Simulation summary

r2SCAN on r2SCAN+rVV10 geometries gives a C atom (in a molecule with no bond to the surface; bonded to 3 H and Si; one of 6 alike) of intact adsorbed SiMe3(NHSiMe3) on Si(100)-(2×1), with one OH and one H on each dimer, and every OH on the same side of the row (coverage 0.85 per nm²) (remark: the surface is metastable, as it has a lower form) a ground-state q_Bader(C) of -0.68 e, a q_Bader(C) with the core hole (hole charge included) of -1.38 e, a screening electrons gained by the adsorbate with the core hole (Bader count, which overstates charge transfer) of 0.06 and an initial-state C 1s CLS range over like atoms (max − min) of 0.31 eV. r2SCAN meta-GGA predicts that a pair of substitutional Ru and Cl atoms on the Mo sublattice of cubic Mo in Im-3m, #229 (separated by 3.25 Å, their lattice sites by 3.15 Å, 2 host atoms adjacent to both, 108-site supercell) (remark: this method missed its lab check on indium's pairs in Cu and Ag) has an E_b (positive if bound) of 0.301 eV. ωB97M-V/C-PCM//B3LYP-D4 gives the aqueous cleavage of the Zn-Te bond of Zn(OH)(H2O)2-TeH (a cluster model of ZnTe) by acid hydrolysis with H3O⁺ (3 further explicit waters, etchant at 1 mol/L, hydrolysis) (remark: this method missed its lab check; includes the metal's uptake of water; the metal may hold too few waters) a ΔG of the reactant complex vs. separated reactants (25 °C) of -46.6 kJ/mol, a Gibbs energy of activation Δ‡G from separated reactants (zinc–tellurium bond cleavage, T = 25 °C) of -2.3 kJ/mol and a Gibbs free energy of the product complex relative to the separated reactants at 25 °C of -27.6 kJ/mol. DFT-LDA gives wurtzite ZnS doped with 50% Mg on the cation sites (fully relaxed Zn24Mg24S48 supercell, one special quasi-random structure) (remark: not checked against measurements) a static k value perpendicular to the c-axis at fixed strain of 7.55, an ε_33^S (static) of 8.06, an ε_∞ perpendicular to c of 5.06 and an optical dielectric constant along the c-axis of 5.17.